## MgTi₂W intermetallic (P4/mmm)
r2SCAN results
lightness (L*): 78
CIE 1976 a* coordinate: 0.00
b* (CIELAB color): 4
CIE 1976 a,b chroma: 4

## lanthanum rhodium selenide (La₆RhSe₅) (C2/m)
r2SCAN+rVV10 results
lightness (L*): 53
CIE 1976 a* coordinate: 7
b* (CIELAB color): -15
CIE 1976 a,b chroma: 17

## Rh₂PtZn intermetallic (Cm)
r2SCAN results
lightness (L*): 86
CIE 1976 a* coordinate: 0.00
b* (CIELAB color): 3
CIE 1976 a,b chroma: 3

## RuRh₆Ga intermetallic (P4/mmm)
r2SCAN results
lightness (L*): 90
CIE 1976 a* coordinate: 0.00
b* (CIELAB color): 4
CIE 1976 a,b chroma: 4